Computed values

Ga1 N1, Al_Ga–N_i pair, charge +2, spin 1/2, about C1 symmetry, nucleus: Ga with 4 N at 1.88 to 2.12 Å, 2.62 Å from the atom with the most spin | PBEsol on HSE06 geometries (remark: the isotropic part lacks core polarization) | isotropic hyperfine parameter a(⁶⁹Ga) 62.1 MHz | ⁶⁹Ga anisotropic hyperfine parameter b (A∥ = a + 2b) 13.9 MHz